Relaxed structures from a DFT study of In on Ga's site at the Ga core of the perfect 60° dislocation in GaP (F-43m)

They can include metastable forms and reference structures, such as a clean host or a free molecule. Learned potentials proposed many of the starting structures, and made any amorphous part.

The defect in the dipole's cell (Ga287InP288, charge +2), relaxed in r2SCAN:
576
Lattice="18.2202 -18.9769 -0.8794 21.7806 18.9769 0.4988 0 0 15.4207" pbc="T T T"
P 23.821 -0.42 -0.243
P 22.114 -3.566 -0.006
Ga 17.616 -2.762 -0.025
Ga 24.333 -2.761 -0.002
P 20.065 -6.72 0.139
Ga 22.285 -5.935 0.12
P 15.46 -3.601 0.059
P 19.853 -16.207 0.193
Ga 15.501 -15.42 0.247
Ga 22.14 -15.408 0.191
P 22.299 -13.036 0.218
Ga 24.572 -12.276 0.235
Ga 17.867 -12.249 0.244
P 17.906 -9.886 0.244
P 24.622 -9.879 0.212
Ga 20.123 -9.088 0.201
P 26.88 -6.652 0.187
Ga 15.636 -5.95 0.196
P 29.169 -3.301 0.167
P 10.666 -0.663 0.239
P 15.652 -13.059 0.305
Ga 26.877 -9.076 0.251
Ga 29.134 -5.765 0.251
Ga 13.527 -9.122 0.356
P 13.47 -6.793 0.353
Ga 11.187 -2.929 0.37
Ga 31.636 -2.678 0.443
P 11.329 -9.897 0.484
Ga 9.108 -6.131 0.588
P 32.302 -0.385 0.609
P 38.899 -0.418 0.638
P 6.885 -6.781 0.696
P 9.096 -3.842 0.712
Ga 34.584 0.414 0.653
Ga 4.984 -2.743 0.847
P 35.059 2.755 0.811
Ga 33.119 6.767 0.927
P 5.519 -0.425 1.037
Ga 7.858 0.311 1.048
Ga 1.175 0.425 1.012
Ga 30.903 3.82 0.972
P 30.888 6.116 1.022
P 8.487 2.636 1.109
P 28.73 3.039 1.117
Ga 28.668 9.882 1.126
Ga 10.909 3.327 1.234
P 10.88 5.778 1.213
Ga 26.497 6.81 1.202
P 13.134 9.083 1.233
P 26.461 9.135 1.22
P 24.336 5.95 1.311
Ga 13.126 6.66 1.283
P 19.876 9.078 1.332
Ga 15.39 9.872 1.305
Ga 22.091 9.885 1.309
P 22.149 12.248 1.339
P 15.454 12.264 1.31
Ga 24.363 13.068 1.3
P 15.622 2.731 1.412
Ga 17.839 3.545 1.44
Ga 24.463 3.599 1.368
P 17.696 5.914 1.361
Ga 19.913 6.712 1.358
Ga 17.724 13.032 1.353
P 17.922 15.402 1.415
P 24.539 15.425 1.381
Ga 20.207 16.214 1.422
P 13.86 -0.502 1.497
P 22.312 2.751 1.454
Ga 16.015 0.378 1.591
P 20.519 -0.421 1.674
P 27.072 -0.371 1.67
Ga 22.69 0.404 1.656
P 18.75 -3.568 1.925
Ga 20.944 -2.768 1.893
Ga 28.93 0.882 1.894
P 25.569 -3.52 1.971
Ga 14.345 -2.799 1.967
Ga 27.83 -2.667 2.023
Ga 18.785 -15.404 2.127
Ga 21.193 -12.244 2.146
P 21.243 -9.872 2.132
Ga 23.484 -9.091 2.129
P 16.745 -6.735 2.125
P 23.446 -6.709 2.064
Ga 18.938 -5.929 2.058
Ga 25.684 -5.903 2.091
P 16.54 -16.231 2.163
P 18.953 -13.04 2.166
Ga 14.607 -12.231 2.244
P 27.998 -9.916 2.198
Ga 16.814 -9.089 2.175
P 30.268 -6.619 2.21
P 14.619 -9.893 2.271
Ga 12.375 -6.034 2.295
P 12.252 -3.715 2.279
Ga 10.229 -9.16 2.433
Ga 32.559 -5.893 2.354
P 32.718 -3.505 2.404
P 10.203 -6.854 2.49
Ga 35.064 -2.757 2.468
Ga 5.845 -5.966 2.646
P 35.579 -0.42 2.584
Ga 37.865 0.402 2.573
Ga 8.143 -2.965 2.676
In 31.31 0.62 2.709
P 5.934 -3.629 2.752
Ga 34.115 3.662 2.758
P 34.187 5.987 2.835
P 2.21 -0.395 2.934
P 31.907 3.052 2.891
P 8.755 -0.701 3
Ga 4.497 0.419 2.962
P 5.01 2.756 2.997
Ga 7.361 3.481 3.03
P 7.465 5.876 3.05
Ga 29.804 6.839 2.978
P 29.773 9.148 3.033
Ga 27.646 3.772 3.083
P 27.606 6.081 3.116
Ga 9.75 6.629 3.12
Ga 12.009 9.923 3.14
P 12.172 2.621 3.2
P 14.304 5.89 3.233
Ga 23.229 6.738 3.242
P 16.522 9.077 3.24
P 23.186 9.093 3.229
Ga 25.378 9.913 3.163
P 25.415 12.255 3.212
Ga 12.63 0.263 3.319
P 25.569 2.804 3.303
Ga 14.41 3.503 3.3
P 21.038 5.921 3.29
Ga 16.544 6.696 3.275
Ga 18.761 9.867 3.26
P 18.827 12.239 3.279
Ga 21.066 13.043 3.275
P 21.266 15.408 3.341
Ga 23.511 16.243 3.321
P 19 2.749 3.391
Ga 21.189 3.56 3.368
P 17.188 -0.421 3.564
P 23.834 -0.417 3.627
Ga 19.367 0.396 3.565
Ga 25.963 0.476 3.583
P 22.116 -3.564 3.85
Ga 17.616 -2.761 3.831
P 15.46 -3.6 3.915
Ga 24.336 -2.76 3.856
P 19.854 -16.207 4.049
Ga 22.14 -15.407 4.046
P 20.066 -6.719 3.995
P 26.881 -6.651 4.043
Ga 22.286 -5.934 3.976
P 29.171 -3.298 4.03
Ga 15.507 -15.418 4.104
P 22.299 -13.036 4.074
Ga 24.572 -12.275 4.091
Ga 17.868 -12.248 4.101
P 17.907 -9.885 4.099
P 24.622 -9.879 4.067
Ga 20.124 -9.087 4.056
Ga 26.878 -9.075 4.107
Ga 15.637 -5.949 4.051
Ga 29.135 -5.763 4.108
P 10.666 -0.662 4.095
P 15.654 -13.058 4.16
Ga 13.529 -9.119 4.212
P 13.471 -6.791 4.209
Ga 11.187 -2.929 4.225
P 11.331 -9.892 4.341
Ga 31.639 -2.679 4.349
Ga 9.109 -6.131 4.443
P 38.898 -0.418 4.494
Ga 34.601 0.419 4.541
P 6.885 -6.781 4.551
P 9.097 -3.842 4.567
Ga 4.984 -2.743 4.702
P 32.337 -0.395 4.701
P 35.066 2.76 4.667
Ga 30.904 3.845 4.847
Ga 33.124 6.773 4.783
P 5.519 -0.425 4.891
Ga 7.858 0.31 4.902
Ga 1.175 0.425 4.866
P 30.892 6.134 4.896
P 8.487 2.635 4.964
P 28.751 3.018 4.986
Ga 28.668 9.882 4.982
Ga 10.909 3.327 5.089
P 10.88 5.778 5.068
Ga 13.126 6.66 5.138
Ga 26.497 6.811 5.06
P 13.134 9.083 5.088
P 26.461 9.135 5.076
Ga 24.464 3.599 5.225
P 17.695 5.914 5.215
P 24.337 5.95 5.166
Ga 19.913 6.712 5.213
P 19.876 9.079 5.187
Ga 15.391 9.871 5.159
Ga 22.091 9.885 5.164
P 22.149 12.248 5.193
P 15.454 12.262 5.167
Ga 17.724 13.032 5.209
Ga 24.363 13.068 5.154
P 24.539 15.425 5.236
P 15.622 2.732 5.267
P 22.313 2.751 5.31
Ga 17.839 3.545 5.295
P 17.922 15.402 5.271
Ga 20.206 16.215 5.278
P 13.86 -0.501 5.352
Ga 16.015 0.378 5.446
P 20.519 -0.421 5.531
P 27.166 -0.336 5.543
Ga 22.69 0.404 5.517
Ga 20.944 -2.769 5.748
P 18.75 -3.569 5.781
P 25.573 -3.511 5.826
Ga 14.345 -2.798 5.822
Ga 29.085 0.869 5.788
P 23.448 -6.705 5.92
Ga 18.937 -5.931 5.913
Ga 25.687 -5.897 5.946
Ga 27.831 -2.655 5.881
P 16.545 -16.23 6.021
Ga 18.788 -15.403 5.984
P 18.955 -13.039 6.022
Ga 21.195 -12.243 6.001
P 21.244 -9.87 5.987
Ga 16.81 -9.093 6.031
Ga 23.486 -9.088 5.984
P 16.744 -6.738 5.98
Ga 14.599 -12.242 6.1
P 14.615 -9.901 6.126
P 27.997 -9.918 6.053
P 30.268 -6.623 6.067
P 12.252 -3.714 6.134
Ga 12.375 -6.033 6.151
Ga 32.562 -5.911 6.219
Ga 10.229 -9.158 6.29
P 10.203 -6.852 6.346
P 32.727 -3.533 6.28
Ga 35.07 -2.76 6.327
Ga 37.879 0.402 6.438
Ga 5.845 -5.966 6.501
Ga 8.144 -2.966 6.53
P 35.603 -0.423 6.457
P 5.934 -3.629 6.607
Ga 31.362 0.682 6.562
Ga 34.1 3.641 6.612
P 31.898 2.961 6.729
P 34.176 5.97 6.69
P 2.21 -0.395 6.789
Ga 4.497 0.42 6.816
Ga 29.8 6.851 6.843
P 8.755 -0.701 6.855
P 5.01 2.756 6.852
Ga 7.361 3.481 6.885
Ga 27.652 3.767 6.931
P 7.465 5.876 6.905
P 29.771 9.156 6.894
P 27.607 6.078 6.972
Ga 9.75 6.629 6.975
Ga 12.009 9.921 6.996
Ga 25.378 9.914 7.018
P 12.171 2.621 7.055
P 14.304 5.889 7.088
P 21.038 5.921 7.145
Ga 16.543 6.695 7.13
Ga 23.229 6.738 7.097
P 16.522 9.076 7.095
P 23.186 9.093 7.084
Ga 18.76 9.866 7.114
P 18.828 12.238 7.133
P 25.415 12.255 7.067
Ga 21.067 13.043 7.129
Ga 12.629 0.263 7.174
P 19 2.748 7.246
P 25.573 2.805 7.157
Ga 14.41 3.503 7.155
Ga 21.189 3.56 7.222
P 21.266 15.407 7.196
Ga 23.511 16.243 7.176
P 17.188 -0.422 7.419
Ga 19.367 0.395 7.42
Ga 25.987 0.479 7.429
P 23.852 -0.413 7.478
P 22.117 -3.562 7.705
Ga 17.616 -2.762 7.686
Ga 24.338 -2.757 7.71
P 20.066 -6.719 7.85
Ga 22.287 -5.932 7.831
P 15.46 -3.601 7.77
P 19.856 -16.206 7.905
Ga 22.142 -15.407 7.902
P 22.3 -13.035 7.929
Ga 24.573 -12.275 7.946
P 24.623 -9.878 7.922
Ga 20.124 -9.087 7.911
P 26.881 -6.65 7.898
Ga 15.636 -5.95 7.906
P 29.168 -3.296 7.882
P 10.665 -0.662 7.95
Ga 15.504 -15.419 7.958
P 15.652 -13.059 8.015
Ga 17.867 -12.248 7.955
P 17.907 -9.885 7.955
Ga 26.878 -9.074 7.962
Ga 29.135 -5.761 7.962
Ga 13.527 -9.123 8.066
P 13.47 -6.794 8.064
Ga 11.186 -2.929 8.08
P 11.329 -9.897 8.195
Ga 31.626 -2.641 8.184
Ga 9.108 -6.13 8.299
P 6.884 -6.778 8.408
P 9.096 -3.842 8.423
P 38.909 -0.421 8.355
P 32.252 -0.317 8.44
Ga 34.564 0.421 8.382
P 35.062 2.757 8.521
Ga 4.985 -2.743 8.556
Ga 33.121 6.767 8.637
P 5.521 -0.424 8.746
Ga 1.182 0.425 8.725
Ga 30.908 3.811 8.684
P 30.895 6.108 8.74
Ga 7.859 0.311 8.757
P 8.487 2.636 8.819
P 28.749 3.007 8.836
Ga 28.666 9.885 8.841
Ga 10.909 3.327 8.944
P 10.88 5.777 8.923
Ga 26.497 6.81 8.914
P 13.134 9.082 8.944
P 26.461 9.135 8.932
P 24.336 5.95 9.021
Ga 13.126 6.659 8.993
P 19.876 9.078 9.042
Ga 15.392 9.865 9.018
Ga 22.09 9.885 9.018
P 22.15 12.248 9.048
P 15.46 12.253 9.028
Ga 24.363 13.069 9.009
P 15.621 2.731 9.121
Ga 17.838 3.544 9.149
Ga 24.465 3.6 9.078
P 17.695 5.912 9.07
Ga 19.912 6.712 9.067
Ga 17.727 13.029 9.065
P 17.927 15.399 9.129
P 24.54 15.426 9.09
Ga 20.211 16.213 9.134
P 13.859 -0.502 9.207
P 22.314 2.751 9.164
Ga 16.013 0.377 9.301
P 20.524 -0.42 9.383
P 27.162 -0.34 9.403
Ga 22.697 0.404 9.366
P 18.751 -3.569 9.636
Ga 20.944 -2.768 9.603
P 25.573 -3.512 9.681
Ga 14.344 -2.8 9.677
Ga 27.831 -2.658 9.736
Ga 29.072 0.869 9.674
Ga 18.786 -15.404 9.838
P 21.243 -9.871 9.842
Ga 23.485 -9.088 9.839
P 16.743 -6.738 9.835
P 23.448 -6.706 9.775
Ga 18.937 -5.931 9.768
Ga 25.686 -5.897 9.801
P 16.541 -16.232 9.875
P 18.953 -13.04 9.877
Ga 21.194 -12.243 9.856
P 27.998 -9.916 9.908
Ga 16.81 -9.093 9.886
P 30.269 -6.619 9.92
Ga 14.598 -12.242 9.955
P 14.615 -9.902 9.981
Ga 12.374 -6.035 10.005
P 12.252 -3.716 9.989
Ga 10.228 -9.161 10.144
Ga 32.56 -5.894 10.063
P 32.72 -3.506 10.115
P 10.202 -6.855 10.201
Ga 35.067 -2.756 10.178
P 35.581 -0.419 10.296
Ga 37.867 0.402 10.284
Ga 5.843 -5.963 10.357
Ga 8.143 -2.965 10.386
Ga 31.362 0.688 10.392
P 5.933 -3.626 10.463
Ga 34.098 3.641 10.466
P 34.175 5.969 10.545
P 2.217 -0.396 10.645
P 31.896 2.962 10.584
P 8.755 -0.7 10.711
Ga 4.501 0.42 10.672
P 5.012 2.756 10.708
Ga 7.362 3.481 10.741
Ga 29.804 6.835 10.689
P 29.773 9.144 10.744
Ga 27.651 3.763 10.783
P 7.466 5.876 10.76
P 27.607 6.074 10.824
Ga 9.75 6.63 10.83
P 12.171 2.621 10.91
P 14.304 5.888 10.943
P 23.184 9.093 10.939
Ga 12.01 9.923 10.85
Ga 25.376 9.916 10.872
P 25.414 12.257 10.922
Ga 12.63 0.263 11.029
P 25.571 2.804 11.01
Ga 14.41 3.502 11.01
P 21.036 5.921 10.999
Ga 16.545 6.691 10.986
Ga 23.227 6.738 10.95
P 16.525 9.07 10.951
Ga 18.762 9.864 10.97
P 18.831 12.235 10.989
Ga 21.069 13.041 10.985
Ga 23.514 16.242 11.032
P 18.999 2.748 11.1
Ga 21.187 3.56 11.075
P 21.27 15.405 11.052
P 17.186 -0.423 11.272
P 23.847 -0.414 11.333
Ga 19.365 0.395 11.271
Ga 25.981 0.478 11.284
Ga 17.615 -2.762 11.54
P 15.459 -3.601 11.625
P 22.116 -3.563 11.56
Ga 24.336 -2.758 11.565
P 20.066 -6.719 11.705
Ga 22.286 -5.933 11.686
P 29.167 -3.297 11.736
P 19.855 -16.207 11.759
Ga 15.502 -15.419 11.813
Ga 22.141 -15.407 11.757
P 22.3 -13.035 11.784
Ga 24.573 -12.275 11.801
Ga 17.866 -12.249 11.81
P 17.906 -9.886 11.81
P 24.623 -9.879 11.777
Ga 20.123 -9.088 11.766
Ga 26.878 -9.074 11.817
P 26.88 -6.65 11.752
Ga 15.635 -5.951 11.761
Ga 29.135 -5.762 11.817
P 10.665 -0.663 11.804
P 15.651 -13.059 11.871
Ga 13.527 -9.123 11.921
P 13.469 -6.794 11.919
Ga 11.186 -2.929 11.935
Ga 31.627 -2.643 12.032
P 11.329 -9.898 12.05
Ga 9.108 -6.131 12.153
P 38.906 -0.421 12.2
Ga 34.566 0.42 12.233
P 6.884 -6.78 12.26
P 9.096 -3.842 12.278
P 32.254 -0.32 12.261
Ga 4.985 -2.742 12.413
P 35.06 2.756 12.376
Ga 30.905 3.809 12.542
Ga 33.12 6.766 12.492
P 5.521 -0.424 12.603
Ga 7.859 0.311 12.614
Ga 1.18 0.425 12.575
P 30.894 6.106 12.595
P 8.488 2.636 12.675
P 28.744 3.008 12.693
Ga 28.667 9.884 12.69
Ga 10.909 3.327 12.8
P 10.88 5.778 12.778
Ga 13.126 6.659 12.848
Ga 26.494 6.814 12.762
P 13.134 9.082 12.798
P 26.46 9.138 12.783
Ga 24.459 3.601 12.929
P 17.696 5.912 12.927
P 24.334 5.951 12.874
Ga 19.912 6.711 12.923
P 19.876 9.078 12.899
Ga 15.392 9.866 12.867
Ga 22.091 9.885 12.875
P 22.15 12.247 12.905
P 15.459 12.255 12.87
Ga 17.727 13.03 12.917
Ga 24.363 13.069 12.866
P 24.54 15.425 12.947
P 15.621 2.731 12.977
P 22.309 2.751 13.016
Ga 17.839 3.543 13.005
P 17.927 15.399 12.978
Ga 20.21 16.213 12.986
P 13.86 -0.502 13.062
P 20.514 -0.423 13.235
Ga 16.015 0.377 13.156
Ga 22.682 0.403 13.214
P 27.155 -0.341 13.258
P 18.749 -3.57 13.49
P 25.571 -3.513 13.536
Ga 14.344 -2.799 13.532
Ga 20.942 -2.769 13.457
Ga 29.067 0.868 13.527
P 23.447 -6.706 13.63
Ga 18.936 -5.932 13.623
Ga 27.828 -2.659 13.59
P 16.542 -16.231 13.729
Ga 18.786 -15.404 13.693
P 18.953 -13.039 13.732
Ga 21.194 -12.243 13.711
P 21.243 -9.871 13.697
Ga 16.809 -9.094 13.741
Ga 23.485 -9.089 13.694
P 16.743 -6.739 13.69
Ga 25.686 -5.899 13.656
Ga 14.597 -12.243 13.811
P 14.614 -9.902 13.836
P 27.997 -9.917 13.763
P 30.268 -6.622 13.774
P 12.252 -3.715 13.844
Ga 12.374 -6.034 13.861
Ga 32.562 -5.907 13.908
Ga 10.228 -9.159 13.998
P 32.728 -3.528 13.951
Ga 35.07 -2.76 14.029
P 10.203 -6.854 14.056
P 35.597 -0.423 14.139
Ga 37.875 0.401 14.133
Ga 5.845 -5.966 14.211
Ga 8.143 -2.966 14.241
Ga 31.366 0.678 14.22
P 5.934 -3.629 14.318
Ga 34.096 3.639 14.322
P 31.894 2.954 14.441
P 34.173 5.968 14.401
P 2.21 -0.395 14.5
Ga 4.497 0.42 14.528
Ga 29.8 6.844 14.539
P 8.755 -0.701 14.566
P 5.01 2.756 14.563
Ga 7.361 3.481 14.596
Ga 27.637 3.778 14.627
P 7.465 5.876 14.616
P 29.771 9.151 14.596
P 27.601 6.085 14.674
Ga 9.75 6.629 14.685
Ga 12.009 9.921 14.705
Ga 25.378 9.913 14.728
P 12.172 2.621 14.765
P 14.304 5.89 14.798
Ga 16.544 6.696 14.841
Ga 23.229 6.737 14.807
P 16.522 9.077 14.806
P 23.186 9.092 14.795
Ga 18.761 9.866 14.825
P 18.828 12.238 14.844
P 25.415 12.255 14.778
Ga 21.067 13.043 14.841
Ga 12.63 0.263 14.884
P 25.563 2.807 14.862
Ga 14.41 3.503 14.865
Ga 21.189 3.56 14.932
P 21.038 5.921 14.856
P 21.266 15.407 14.907
Ga 23.511 16.243 14.887
P 19 2.748 14.956
P 17.187 -0.422 15.129
Ga 19.367 0.395 15.129
Ga 25.945 0.477 15.117
